First-principles data

## PbGe4S3Te2 (space group I4mm)
PBEsol results
lowest optical phonon at the zone centre (negative if imaginary): -112.9 cm⁻¹

## Ta2Ba4O9 (space group P63/m), uniaxial strain ∥ [1-100]: -2.4%
PBEsol results
lowest optical phonon at the zone centre (negative if imaginary): 36.74 cm⁻¹
mean electronic relative permittivity: 3.951
long-wavelength refractive index (mean over directions): 1.988

## Pd2PtCoSi4 (space group Pm)
MACE-MPA-0 (machine-learned potential) results
lowest optical phonon at the zone centre (negative if imaginary): 69.02 cm⁻¹

## Ti2CSb (space group P63/mmc)
HSE06 results
lowest optical phonon at the zone centre (negative if imaginary): 83.65 cm⁻¹

## K2N2Cl (space group C2/m)
PET-OMAD-S (machine-learned potential) results
lowest optical phonon at the zone centre (negative if imaginary): 101.5 cm⁻¹

## VB4 (space group Immm)
HISS results
lowest optical phonon at the zone centre (negative if imaginary): 437.0 cm⁻¹

## MgCaSb2 (space group I4/mmm)
PBEsol results
lowest optical phonon at the zone centre (negative if imaginary): -57.67 cm⁻¹

## bis(methylammonium) hexafluorosilicate (C2H12F6N2Si) (space group C2/c), at 3 GPa
rVV10 results
lowest optical phonon at the zone centre (negative if imaginary): 55.92 cm⁻¹

## Sc2SSe2 (space group Immm)
PET-OMat-S (machine-learned potential) results
lowest optical phonon at the zone centre (negative if imaginary): 97.02 cm⁻¹

## Zn3MgO4 (space group Pm), uniaxial strain ∥ [001]: -1.5%
PBEsol results
lowest optical phonon at the zone centre (negative if imaginary): 94.23 cm⁻¹

## MnBeS2 (space group I-42d)
SevenNet-0 (machine-learned potential) results
lowest optical phonon at the zone centre (negative if imaginary): 97.81 cm⁻¹

## Cu3Zn4 (space group I4/mmm)
PBEsol results
lowest optical phonon at the zone centre (negative if imaginary): 87.83 cm⁻¹

## C14H22Cl2Cu2N4O2 (space group P-1)
r2SCAN+D3(BJ) results
lowest optical phonon at the zone centre (negative if imaginary): 40.05 cm⁻¹

## WLuMg2O6 (space group R3)
SevenNet-0 (machine-learned potential) results
lowest optical phonon at the zone centre (negative if imaginary): -318.2 cm⁻¹

## Ni7Cu2 (space group P-62m)
r2SCAN results
remark: doubtful
lowest optical phonon at the zone centre (negative if imaginary): 49.24 cm⁻¹

## AlNiRu2 (space group Fm-3m)
PET-OMat-S (machine-learned potential) results
lowest optical phonon at the zone centre (negative if imaginary): 160.6 cm⁻¹

## URuSn5 (space group P4/mmm)
PBEsol results
lowest optical phonon at the zone centre (negative if imaginary): 59.39 cm⁻¹

## Cd3Ir4Si (space group I4/mmm)
PBEsol results
lowest optical phonon at the zone centre (negative if imaginary): 51.15 cm⁻¹

## ScCsH2P2O8 (space group P21/c)
r2SCAN results
lowest optical phonon at the zone centre (negative if imaginary): 36.57 cm⁻¹
mean electronic relative permittivity: 2.720
long-wavelength refractive index (mean over directions): 1.649

## Mo4N3 (space group C2/m)
PBEsol results
lowest optical phonon at the zone centre (negative if imaginary): 155.6 cm⁻¹

## B4P3As (space group Amm2)
PBEsol results
lowest optical phonon at the zone centre (negative if imaginary): 168.8 cm⁻¹

## Sc2PdAg (space group Fm-3m)
PBEsol results
lowest optical phonon at the zone centre (negative if imaginary): 65.92 cm⁻¹

## NbAg2 (space group Immm)
vdW-DF2 results
lowest optical phonon at the zone centre (negative if imaginary): 69.99 cm⁻¹

## Ga2Zn2YSr (space group P-3m1)
SevenNet-l3i5 (machine-learned potential) results
lowest optical phonon at the zone centre (negative if imaginary): 71.11 cm⁻¹